Q: What does r2SCAN meta-GGA give for an isolated Zr solute atom in B27 SiTi (remark: it replaces Ti)?
A: The enthalpy of dissolution per solute atom at saturation is 0.33 eV and the solute misfit volume is 6.5 Å³ per solute atom.

Q: What does r2SCAN+rVV10 give for an isolated P solute atom in rhombohedral PtTe in R-3m (remark: it replaces Te)?
A: The enthalpy of dissolution per solute atom at saturation is 0.96 eV and the solute misfit volume is -4.3 Å³ per solute atom.

Task: estimate the r2SCAN meta-GGA result for an isolated Hf solute atom in rhombohedral S2Sc4Se in R-3m (remark: it replaces Sc).
Answer: enthalpy of dissolution per solute atom at saturation 0.68 eV and solute misfit volume -3.3 Å³ per solute atom

Task: estimate the r2SCAN meta-GGA result for an isolated Al solute atom in epsilon-NTi2 in P42/mnm (remark: it replaces Ti).
Answer: enthalpy of dissolution per solute atom at saturation 2.34 eV and solute misfit volume -1.8 Å³ per solute atom

Q: What does r2SCAN meta-GGA give for a dilute Ta solute in alpha-MoSi2 in I4/mmm (remark: it replaces Mo)?
A: The enthalpy of dissolution per solute atom at saturation is 0.42 eV and the solute misfit volume is 3.1 Å³ per solute atom.

Task: estimate the r2SCAN meta-GGA result for an isolated Mo solute atom in tetragonal Pt2Si (remark: it replaces Pt).
Answer: enthalpy of dissolution per solute atom at saturation 1.05 eV and solute misfit volume 1.8 Å³ per solute atom

Task: estimate the r2SCAN meta-GGA result for an isolated Cr solute atom in C2SiTi3 MAX phase (remark: it replaces Ti).
Answer: enthalpy of dissolution per solute atom at saturation 0.72 eV, solute misfit volume -4.0 Å³ per solute atom and solute magnetic moment 1.8 Bohr magnetons

Q: What does r2SCAN meta-GGA give for an isolated Cu solute atom in cubic N8SiTi7 in Fm-3m (remark: it replaces Si)?
A: The enthalpy of dissolution per solute atom at saturation is -0.03 eV and the solute misfit volume is 3.1 Å³ per solute atom.